Simulation summary

HSE06 predicts that cubic In2MnHgF6 in No. 225 has a calculated VBM–CBM gap of 1.72 eV.
HSE06 predicts that hexagonal Ti3AgN2 in No. 194 has a calculated VBM–CBM gap of 0.00 eV.
r2SCAN predicts that brownmillerite Sr2In2O5 (+1% [001] uniaxial strain) has a calculated VBM–CBM gap of 1.49 eV.
r²SCAN+D3(BJ) gives orthorhombic Cs4Na2Li2Te3Se in No. 42 a calculated VBM–CBM gap of 2.70 eV.
PBEsol predicts that rhombohedral La2Sc3In2N7 in No. 160 has a calculated VBM–CBM gap of 0.50 eV.
SCAN+rVV10 predicts that cubic ScIr2Ga in No. 225 has a calculated VBM–CBM gap of 0.00 eV.
DD-r²SCANH gives monoclinic Pb2Sn2Se2STe in No. 8 (biaxial ε∥ = +2%, (001) plane) a calculated VBM–CBM gap of 0.58 eV.
PBEsol gives tetragonal TaIr in No. 123 (+1.5% [100] uniaxial strain) a calculated VBM–CBM gap of 0.00 eV.